Relaxed structures from a DFT study of W on Si's site at the Frank partial of interstitial type in Si (Fd-3m)

They can include metastable forms and reference structures, such as a clean host or a free molecule. Learned potentials proposed many of the starting structures, and made any amorphous part.

The defect in the dipole's cell (Si623W, charge -2), relaxed in r2SCAN:
624
Lattice="20.0514 -20.3168 -0.0005 20.2121 20.3168 -0.0013 0 0 15.3992" pbc="T T T"
Si 25.361 -12.405 0.014
Si 25.379 -10.063 0.045
Si 18.654 -9.763 0.018
Si 14.141 -9.133 0.009
Si 20.901 -9.024 0.033
Si 14.149 -6.75 0.043
W 29.827 0.405 0.014
Si 28.291 2.758 0.04
Si 23.372 5.897 0.045
Si 25.613 6.765 0.02
Si 18.808 9.02 0.03
Si 21.059 9.767 0.009
Si 14.325 12.416 0.02
Si 27.662 -9.535 0.082
Si 27.659 -7.155 0.087
Si 20.923 -6.677 0.064
Si 29.92 -6.577 0.086
Si 23.2 -6.009 0.075
Si 16.384 -5.888 0.062
Si 29.945 -4.199 0.101
Si 23.238 -3.643 0.103
Si 16.396 -3.511 0.107
Si 25.53 -2.99 0.111
Si 11.802 -2.808 0.118
Si 18.676 -2.736 0.109
Si 21.081 2.747 0.101
Si 23.375 3.512 0.084
Si 16.471 3.603 0.123
Si 16.512 5.98 0.086
Si 9.786 6.553 0.12
Si 18.794 6.667 0.063
Si 12.052 7.134 0.104
Si 12.046 9.514 0.083
Si 14.325 10.067 0.05
Si 25.37 -0.603 0.162
Si 18.727 -0.364 0.169
Si 27.586 0.029 0.194
Si 21.005 0.374 0.155
Si 14.181 2.891 0.155
Si 9.763 4.158 0.17
Si 14.181 0.472 0.268
Si 11.916 -0.295 0.424
Si 8.282 -1.337 1.476
Si 5.992 -1.136 1.606
Si 33.582 -1.095 1.647
Si 31.438 1.507 1.593
Si 5.936 1.125 1.663
Si 33.686 1.169 1.71
Si 22.048 18.349 1.745
Si 19.705 -19.146 1.771
Si 6.379 -4.762 1.843
Si 8.499 -3.63 1.842
Si 35.718 -1.911 1.752
Si 3.823 1.95 1.753
Si 37.767 1.981 1.761
Si 22.116 16.007 1.839
Si 19.895 19.158 1.769
Si 24.116 -16.069 1.877
Si 17.558 -15.992 1.859
Si 19.754 -15.207 1.87
Si 26.448 -13.261 1.939
Si 13.124 -13.143 1.889
Si 19.76 -12.875 1.905
Si 15.297 -12.195 1.905
Si 21.994 -12.151 1.921
Si 15.296 -9.845 1.933
Si 10.822 -9.553 1.899
Si 17.521 -9.004 1.949
Si 10.862 -7.179 1.893
Si 33.295 -4.684 1.887
Si 35.595 -4.222 1.877
Si 26.902 3.533 1.901
Si 31.276 3.787 1.905
Si 6.363 4.731 1.899
Si 33.368 4.864 1.88
Si 26.787 5.994 1.927
Si 28.87 7.239 1.891
Si 22.213 9.023 1.934
Si 28.9 9.611 1.898
Si 24.443 9.879 1.912
Si 17.699 12.161 1.915
Si 24.436 12.24 1.884
Si 19.935 12.885 1.896
Si 26.615 13.229 1.867
Si 13.241 13.296 1.936
Si 19.92 15.218 1.859
Si 28.749 -10.45 2.012
Si 22.02 -9.816 1.955
Si 24.296 -9.192 1.973
Si 31.003 -7.506 2.004
Si 24.323 -6.829 2
Si 17.535 -6.646 1.983
Si 26.605 -6.211 2.016
Si 12.986 -6.02 1.972
Si 19.796 -5.88 1.994
Si 26.669 -3.804 2.048
Si 12.974 -3.587 2.033
Si 19.832 -3.517 2.028
Si 22.123 -2.798 2.035
Si 15.238 -2.733 2.04
Si 24.587 2.732 1.983
Si 17.622 2.799 2.048
Si 19.917 3.525 2.021
Si 19.943 5.89 1.988
Si 13.12 6.2 2.032
Si 22.211 6.658 1.964
Si 15.4 6.828 2.007
Si 8.701 7.488 2.03
Si 15.415 9.194 1.974
Si 17.691 9.822 1.951
Si 10.965 10.435 2.008
Si 28.967 -3.212 2.092
Si 22.157 -0.419 2.079
Si 24.433 0.335 2.12
Si 17.585 0.422 2.102
Si 10.799 3.151 2.129
Si 13.081 3.794 2.07
Si 15.316 -0.339 2.164
Si 29.142 -0.801 2.269
Si 10.869 0.714 2.426
Si 8.81 -0.068 3.339
Si 30.956 0.214 3.481
Si 5.006 -1.923 3.553
Si 7.133 1.593 3.586
Si 34.664 1.961 3.636
Si 20.726 -18.348 3.703
Si 32.553 -1.53 3.671
Si 2.846 -1.162 3.662
Si 36.768 -1.137 3.679
Si 2.815 1.152 3.678
Si 36.803 1.178 3.704
Si 18.864 18.361 3.693
Si 20.828 -16.006 3.79
Si 23.046 -15.272 3.805
Si 16.488 -15.215 3.799
Si 23.083 -12.958 3.843
Si 16.449 -12.893 3.826
Si 18.659 -12.093 3.837
Si 11.966 -10.21 3.828
Si 9.71 -6.528 3.807
Si 5.171 -4.212 3.759
Si 9.724 -4.14 3.792
Si 32.25 -3.832 3.833
Si 7.447 3.875 3.821
Si 30.003 4.221 3.814
Si 34.537 4.256 3.794
Si 30.001 6.597 3.824
Si 25.614 6.758 3.848
Si 32.141 7.748 3.813
Si 25.605 9.162 3.835
Si 27.751 10.265 3.819
Si 21.051 12.109 3.822
Si 27.785 12.627 3.8
Si 23.264 12.917 3.804
Si 16.608 12.968 3.838
Si 23.217 15.24 3.769
Si 16.626 15.285 3.798
Si 18.843 16.016 3.781
Si 25.363 -12.403 3.865
Si 25.382 -10.06 3.896
Si 18.665 -9.753 3.87
Si 27.666 -9.531 3.934
Si 14.129 -9.15 3.861
Si 20.912 -9.009 3.883
Si 27.67 -7.15 3.941
Si 14.143 -6.761 3.894
Si 20.939 -6.658 3.915
Si 23.218 -5.974 3.926
Si 16.38 -5.893 3.912
Si 21.09 2.746 3.939
Si 27.974 2.801 3.903
Si 23.39 3.51 3.906
Si 23.372 5.896 3.886
Si 16.512 5.98 3.933
Si 18.794 6.667 3.91
Si 18.809 9.02 3.877
Si 12.048 9.514 3.931
Si 21.06 9.766 3.856
Si 14.327 10.065 3.896
Si 14.328 12.413 3.857
Si 29.94 -6.59 3.956
Si 29.952 -4.209 3.991
Si 23.273 -3.597 3.955
Si 16.395 -3.514 3.957
Si 25.562 -2.891 3.966
Si 11.801 -2.808 3.968
Si 18.676 -2.737 3.957
Si 25.622 -0.469 4.039
Si 18.733 -0.365 4.014
Si 21.015 0.373 3.999
Si 14.181 2.89 4.002
Si 16.471 3.603 3.97
Si 9.762 4.157 4.019
Si 9.786 6.552 3.969
Si 12.052 7.133 3.953
Si 27.942 0.249 4.06
Si 14.18 0.471 4.115
Si 11.915 -0.295 4.272
Si 8.271 -1.337 5.327
Si 5.98 -1.136 5.46
Si 5.926 1.124 5.517
Si 31.424 1.397 5.478
Si 19.729 -19.15 5.639
Si 35.835 -1.936 5.643
Si 33.737 -1.092 5.61
Si 33.702 1.172 5.554
Si 3.81 1.947 5.611
Si 37.8 1.98 5.641
Si 22.044 18.348 5.596
Si 19.889 19.155 5.622
Si 24.115 -16.072 5.728
Si 17.571 -15.992 5.717
Si 19.763 -15.206 5.725
Si 13.098 -13.183 5.736
Si 10.86 -7.181 5.742
Si 6.375 -4.759 5.695
Si 33.326 -4.721 5.748
Si 35.62 -4.239 5.731
Si 8.496 -3.629 5.693
Si 31.214 3.698 5.722
Si 6.361 4.73 5.749
Si 33.332 4.811 5.722
Si 28.894 9.615 5.749
Si 24.433 12.239 5.732
Si 19.937 12.883 5.746
Si 26.611 13.232 5.719
Si 19.923 15.217 5.71
Si 22.118 16.005 5.69
Si 26.447 -13.263 5.789
Si 19.765 -12.874 5.758
Si 15.28 -12.218 5.753
Si 21.998 -12.149 5.772
Si 15.286 -9.862 5.782
Si 22.022 -9.813 5.805
Si 10.818 -9.557 5.75
Si 24.297 -9.189 5.822
Si 17.515 -9.012 5.797
Si 24.323 -6.825 5.848
Si 17.532 -6.651 5.832
Si 12.984 -6.023 5.822
Si 19.795 -5.88 5.842
Si 26.785 3.584 5.821
Si 19.942 5.891 5.835
Si 26.752 6.032 5.792
Si 22.21 6.657 5.809
Si 28.854 7.24 5.75
Si 22.211 9.023 5.782
Si 15.418 9.193 5.822
Si 17.694 9.82 5.801
Si 24.441 9.877 5.758
Si 17.702 12.158 5.765
Si 13.256 13.266 5.791
Si 28.75 -10.453 5.862
Si 31.013 -7.521 5.864
Si 26.602 -6.209 5.865
Si 26.646 -3.8 5.887
Si 12.973 -3.588 5.882
Si 19.831 -3.516 5.876
Si 28.925 -3.164 5.926
Si 22.122 -2.79 5.88
Si 15.236 -2.733 5.889
Si 22.169 -0.413 5.921
Si 24.448 0.339 5.935
Si 17.584 0.423 5.946
Si 24.518 2.738 5.855
Si 17.624 2.799 5.894
Si 19.921 3.525 5.864
Si 13.084 3.792 5.919
Si 13.123 6.196 5.879
Si 15.402 6.827 5.856
Si 8.701 7.485 5.879
Si 10.969 10.423 5.862
Si 15.315 -0.339 6.01
Si 10.801 3.15 5.978
Si 28.868 -0.715 6.147
Si 10.872 0.714 6.273
Si 8.815 -0.068 7.184
Si 30.837 0.078 7.279
Si 4.991 -1.922 7.409
Si 7.138 1.593 7.43
Si 32.519 -1.572 7.519
Si 2.827 -1.164 7.523
Si 2.809 1.149 7.544
Si 34.638 1.951 7.509
Si 20.72 -18.352 7.58
Si 20.832 -16.009 7.645
Si 16.476 -15.224 7.645
Si 5.168 -4.21 7.611
Si 9.724 -4.141 7.64
Si 36.813 -1.138 7.579
Si 36.788 1.176 7.562
Si 34.519 4.247 7.643
Si 27.783 12.627 7.649
Si 23.215 15.24 7.622
Si 18.85 16.013 7.636
Si 18.898 18.358 7.572
Si 23.049 -15.273 7.656
Si 23.084 -12.959 7.693
Si 16.441 -12.901 7.675
Si 25.363 -12.404 7.714
Si 18.653 -12.099 7.685
Si 11.964 -10.219 7.676
Si 25.381 -10.061 7.744
Si 18.659 -9.758 7.719
Si 14.126 -9.156 7.709
Si 20.907 -9.013 7.732
Si 14.142 -6.765 7.742
Si 9.709 -6.529 7.656
Si 32.253 -3.87 7.675
Si 7.447 3.874 7.669
Si 29.984 4.187 7.657
Si 23.355 5.903 7.743
Si 30 6.577 7.665
Si 25.592 6.775 7.718
Si 32.135 7.735 7.662
Si 18.809 9.021 7.73
Si 25.595 9.172 7.691
Si 21.06 9.765 7.708
Si 14.331 10.056 7.749
Si 27.746 10.264 7.672
Si 21.049 12.109 7.676
Si 14.338 12.402 7.718
Si 23.263 12.915 7.657
Si 16.616 12.962 7.694
Si 16.634 15.277 7.659
Si 27.666 -9.534 7.782
Si 27.663 -7.153 7.787
Si 20.933 -6.662 7.764
Si 29.929 -6.578 7.791
Si 23.212 -5.977 7.775
Si 16.377 -5.896 7.76
Si 29.943 -4.183 7.819
Si 23.258 -3.601 7.803
Si 16.392 -3.516 7.805
Si 25.544 -2.895 7.816
Si 11.802 -2.808 7.817
Si 18.672 -2.738 7.804
Si 21.004 0.373 7.836
Si 21.067 2.747 7.796
Si 27.924 2.816 7.773
Si 23.351 3.52 7.777
Si 16.476 3.604 7.821
Si 16.514 5.982 7.785
Si 9.787 6.55 7.819
Si 18.797 6.667 7.761
Si 12.055 7.123 7.801
Si 12.053 9.499 7.779
Si 25.541 -0.471 7.901
Si 18.726 -0.365 7.858
Si 14.185 2.891 7.853
Si 9.763 4.155 7.869
Si 27.808 0.282 7.992
Si 14.182 0.472 7.964
Si 11.917 -0.295 8.12
Si 8.28 -1.336 9.172
Si 5.99 -1.136 9.304
Si 31.318 1.341 9.292
Si 5.941 1.125 9.365
Si 33.614 1.161 9.401
Si 19.688 -19.15 9.507
Si 6.377 -4.759 9.544
Si 8.498 -3.628 9.542
Si 35.784 -1.929 9.502
Si 33.669 -1.101 9.481
Si 3.829 1.948 9.457
Si 37.743 1.971 9.522
Si 22.115 16.006 9.545
Si 22.033 18.349 9.469
Si 19.875 19.154 9.514
Si 24.118 -16.07 9.578
Si 17.561 -16 9.566
Si 19.756 -15.211 9.571
Si 26.448 -13.264 9.638
Si 13.089 -13.198 9.586
Si 19.758 -12.879 9.606
Si 15.272 -12.226 9.601
Si 21.992 -12.154 9.62
Si 15.281 -9.869 9.631
Si 10.817 -9.56 9.598
Si 17.51 -9.018 9.646
Si 10.86 -7.183 9.589
Si 33.323 -4.726 9.609
Si 35.614 -4.238 9.581
Si 31.195 3.659 9.561
Si 6.364 4.729 9.598
Si 33.314 4.793 9.57
Si 28.858 7.224 9.598
Si 22.21 9.023 9.638
Si 28.896 9.604 9.594
Si 24.44 9.879 9.619
Si 17.7 12.16 9.626
Si 24.434 12.24 9.586
Si 19.936 12.884 9.602
Si 26.611 13.234 9.568
Si 13.254 13.262 9.643
Si 19.92 15.218 9.57
Si 28.749 -10.457 9.71
Si 22.017 -9.819 9.653
Si 24.292 -9.196 9.67
Si 31.012 -7.535 9.692
Si 24.314 -6.833 9.695
Si 17.526 -6.656 9.681
Si 26.594 -6.221 9.712
Si 12.983 -6.024 9.67
Si 19.788 -5.886 9.691
Si 26.633 -3.814 9.727
Si 12.972 -3.589 9.731
Si 19.822 -3.522 9.725
Si 22.108 -2.796 9.73
Si 15.236 -2.734 9.738
Si 24.5 2.739 9.712
Si 17.623 2.799 9.75
Si 19.919 3.525 9.727
Si 26.764 3.593 9.698
Si 19.941 5.89 9.691
Si 26.746 6.036 9.65
Si 13.123 6.197 9.732
Si 22.208 6.658 9.672
Si 15.402 6.828 9.709
Si 8.701 7.483 9.728
Si 15.417 9.195 9.68
Si 17.693 9.822 9.655
Si 10.969 10.413 9.699
Si 28.913 -3.182 9.762
Si 22.125 -0.418 9.768
Si 24.383 0.34 9.789
Si 17.583 0.422 9.795
Si 10.801 3.15 9.828
Si 13.085 3.792 9.77
Si 15.314 -0.339 9.86
Si 28.823 -0.737 9.973
Si 10.875 0.714 10.123
Si 8.818 -0.07 11.034
Si 30.739 0.108 11.193
Si 5.014 -1.924 11.255
Si 7.145 1.593 11.283
Si 20.738 -18.349 11.413
Si 32.442 -1.546 11.406
Si 2.857 -1.162 11.368
Si 2.825 1.151 11.382
Si 36.676 1.173 11.432
Si 34.49 1.919 11.408
Si 18.821 18.366 11.443
Si 20.829 -16.007 11.493
Si 23.046 -15.273 11.505
Si 16.465 -15.234 11.488
Si 23.081 -12.961 11.542
Si 16.433 -12.909 11.522
Si 18.646 -12.105 11.533
Si 11.964 -10.218 11.523
Si 9.71 -6.528 11.504
Si 5.172 -4.213 11.462
Si 9.725 -4.14 11.489
Si 32.241 -3.859 11.525
Si 36.708 -1.141 11.471
Si 7.45 3.876 11.52
Si 30 4.167 11.514
Si 34.509 4.227 11.487
Si 30.007 6.562 11.512
Si 32.134 7.736 11.51
Si 25.601 9.167 11.547
Si 27.751 10.264 11.517
Si 21.051 12.109 11.527
Si 27.786 12.627 11.495
Si 23.265 12.916 11.508
Si 16.604 12.973 11.549
Si 23.217 15.239 11.473
Si 16.618 15.291 11.521
Si 18.834 16.018 11.491
Si 25.36 -12.408 11.563
Si 25.377 -10.068 11.592
Si 18.655 -9.764 11.567
Si 27.66 -9.543 11.63
Si 14.125 -9.156 11.558
Si 20.902 -9.02 11.581
Si 27.659 -7.167 11.632
Si 14.141 -6.765 11.591
Si 20.926 -6.67 11.612
Si 29.931 -6.625 11.616
Si 23.203 -5.99 11.623
Si 16.377 -5.896 11.61
Si 29.946 -4.258 11.623
Si 23.246 -3.616 11.65
Si 27.928 2.79 11.623
Si 23.367 5.9 11.602
Si 16.512 5.98 11.637
Si 18.794 6.667 11.614
Si 25.607 6.767 11.588
Si 18.809 9.02 11.582
Si 12.048 9.511 11.631
Si 21.059 9.766 11.561
Si 14.326 10.068 11.604
Si 14.324 12.418 11.583
Si 16.391 -3.517 11.656
Si 25.528 -2.919 11.658
Si 11.803 -2.807 11.666
Si 18.67 -2.74 11.656
Si 25.482 -0.502 11.724
Si 18.717 -0.367 11.712
Si 20.99 0.373 11.692
Si 21.08 2.747 11.659
Si 14.182 2.891 11.704
Si 23.376 3.515 11.654
Si 16.472 3.603 11.673
Si 9.765 4.157 11.719
Si 9.787 6.552 11.669
Si 12.054 7.132 11.653
Si 27.723 0.235 11.777
Si 14.183 0.472 11.816
Si 11.918 -0.294 11.971
Si 8.286 -1.337 13.025
Si 5.996 -1.136 13.156
Si 5.941 1.125 13.214
Si 19.708 -19.149 13.326
Si 33.392 1.157 13.3
Si 3.829 1.95 13.305
Si 37.77 1.977 13.321
Si 22.051 18.347 13.298
Si 19.9 19.157 13.33
Si 24.118 -16.069 13.427
Si 17.556 -15.997 13.41
Si 19.751 -15.209 13.419
Si 13.101 -13.178 13.433
Si 15.278 -12.215 13.448
Si 10.821 -9.553 13.446
Si 10.862 -7.179 13.438
Si 6.38 -4.762 13.394
Si 35.583 -4.214 13.437
Si 8.5 -3.63 13.392
Si 35.617 -1.894 13.396
Si 31.043 1.305 13.391
Si 31.238 3.667 13.416
Si 6.363 4.731 13.448
Si 33.326 4.817 13.406
Si 28.873 7.234 13.445
Si 28.901 9.608 13.437
Si 24.436 12.24 13.436
Si 19.935 12.885 13.448
Si 26.615 13.229 13.418
Si 19.919 15.218 13.415
Si 22.116 16.005 13.392
Si 26.448 -13.262 13.488
Si 19.756 -12.878 13.454
Si 21.991 -12.155 13.469
Si 15.287 -9.86 13.48
Si 22.015 -9.821 13.503
Si 24.291 -9.201 13.519
Si 17.513 -9.014 13.495
Si 24.312 -6.84 13.543
Si 17.528 -6.653 13.531
Si 12.985 -6.02 13.52
Si 19.789 -5.887 13.542
Si 33.288 -4.677 13.489
Si 28.95 -3.247 13.531
Si 33.445 -1.1 13.463
Si 19.942 5.89 13.541
Si 26.781 6.006 13.509
Si 22.209 6.658 13.522
Si 22.212 9.023 13.487
Si 15.415 9.194 13.528
Si 17.691 9.822 13.504
Si 24.442 9.88 13.468
Si 17.699 12.16 13.471
Si 13.235 13.3 13.507
Si 28.748 -10.454 13.561
Si 31 -7.516 13.556
Si 26.593 -6.229 13.559
Si 26.647 -3.827 13.56
Si 12.973 -3.587 13.581
Si 19.823 -3.523 13.577
Si 22.111 -2.804 13.581
Si 15.237 -2.733 13.589
Si 28.944 -0.826 13.561
Si 22.115 -0.424 13.621
Si 24.368 0.337 13.619
Si 24.569 2.736 13.584
Si 17.62 2.799 13.599
Si 19.915 3.525 13.577
Si 26.885 3.554 13.61
Si 13.083 3.794 13.62
Si 13.121 6.2 13.582
Si 15.401 6.828 13.558
Si 8.701 7.485 13.578
Si 10.964 10.428 13.557
Si 15.315 -0.339 13.713
Si 17.584 0.422 13.651
Si 10.801 3.152 13.679
Si 10.875 0.715 13.974
Si 8.819 -0.068 14.887
Si 5.01 -1.924 15.103
Si 7.143 1.593 15.133
Si 2.85 -1.162 15.212
Si 36.773 -1.133 15.249
Si 2.818 1.151 15.228
Si 36.738 1.183 15.224
Si 34.572 1.943 15.155
Si 20.731 -18.347 15.252
Si 20.827 -16.006 15.339
Si 16.463 -15.226 15.338
Si 5.173 -4.212 15.309
Si 9.726 -4.142 15.34
Si 31.976 -1.326 15.322
Si 34.507 4.241 15.331
Si 27.789 12.621 15.346
Si 23.218 15.24 15.32
Si 18.834 16.016 15.333
Si 18.866 18.36 15.251
Si 23.045 -15.272 15.354
Si 23.081 -12.959 15.392
Si 16.436 -12.903 15.371
Si 18.648 -12.103 15.383
Si 11.985 -10.181 15.374
Si 9.712 -6.53 15.355
Si 32.22 -3.708 15.393
Si 7.448 3.876 15.37
Si 30.109 4.333 15.36
Si 30.063 6.665 15.363
Si 32.174 7.794 15.362
Si 25.605 9.165 15.392
Si 27.756 10.257 15.366
Si 21.051 12.11 15.374
Si 23.265 12.917 15.356
Si 16.604 12.974 15.39
Si 16.614 15.291 15.355
